According to r2SCAN+rVV10, C₁₇H₁₉ClN₂O₃ (space group C2, monoclinic) has a formation energy from the elements of -0.2 eV atom⁻¹.